Calculated properties

DFT-r2SCAN run on Hf2TiN2(201) (space group C2/m) finished: workfunction = 2.8 eV
DFT-r2SCAN run on Pd5Se4 (space group P21/c), (10-3) surface finished: workfunction = 5.3 eV
DFT-r2SCAN run on Al31Bi(110) (space group Pm-3m) finished: workfunction = 4.2 eV
DFT-r2SCAN run on delafossite PdRhO2(01-12) finished: workfunction = 4.7 eV
DFT-r2SCAN run on PdAu(112) (space group I4_1/amd) finished: workfunction = 5.3 eV
DFT-r2SCAN run on Ti2Co7 (space group Fmmm), (130) surface finished: workfunction = 4.2 eV
DFT-r2SCAN run on TiNb4C4(101) (space group C2/m) finished: workfunction = 3.9 eV
DFT-r2SCAN run on A15 Nb3Bi(111) finished: workfunction = 3.8 eV
DFT-PBEsol run on Ta3B2(211) (space group P4/mbm) finished: workfunction = 4.2 eV
r2SCAN+rVV10 run on Sc4ZrO(11-3) (space group C2/c) finished: workfunction = 3.1 eV
DFT-PBEsol run on Zr4GaN2 (space group P63/mmc), (0001) surface finished: workfunction = 4.5 eV
DFT-PBEsol run on BaAl5(11-21) (space group P6/mmm) finished: workfunction = 3.7 eV
DFT-r2SCAN run on ZrPtGa(101) (space group Pnma) finished: workfunction = 4.4 eV
DFT-r2SCAN run on CuAl(210) (space group Pm-3m) finished: workfunction = 4.5 eV
DFT-r2SCAN run on V6Fe7(20-25) (space group R-3m) finished: workfunction = 4.4 eV
DFT-r2SCAN run on VGe(110) (space group P2_13) finished: workfunction = 4.8 eV